Simulation summary

aqueous [Cu(NH2OH)2(H2O)4]²⁺, octahedral, doublet, ligand bound by 1 O on N and 1 amine N, protonated at O on N and amine N; ligand, in any protonation state: hydroxylamine by ωB97M-V/SMD//B3LYP-D4 with no outer waters → Wiberg bond order from Cu to the ligand's O on N 0.25, Wiberg bond order from Cu to the ligand's amine N 0.26, lowest Wiberg bond order from Cu to water 0.05, highest Wiberg bond order from Cu to water 0.16